With AM05, we obtain for Ba3La6CoCu2 (space group P-31m) (remark: doubtful: it includes the strain energy of another functional's geometry) a BaLa2Co–BaLa2Cu mixing energy (P-3m1 endmembers as reference) of -20.10 meV/atom.
Calculations on Ba3La6Co2Cu (space group P-31m) with AM05 (remark: doubtful: it includes the strain energy of another functional's geometry) yield a BaLa2Co–BaLa2Cu mixing energy (P-3m1 endmembers as reference) of -26.07 meV/atom.